First-principles data

Q: What does r²SCAN give for Ta6Zn3LaBa8O27 [P-31m, no. 162]?
A: The shear elastic modulus is 70 GPa and the Young's modulus is 184 GPa.

Q: What does r²SCAN give for Al8FeTc3 [P4/mmm, no. 123]?
A: The volume per atom is 14.0 Å3/atom.

Q: What does HSE06 give for SrTeI6 [R-3, no. 148]?
A: The calculated Eg is 2.34 eV.

Task: estimate the HSE06 result for LiYH4 [P21/m].
Answer: calculated min. direct gap 1.72 eV and calculated band gap with SOC 0.95 eV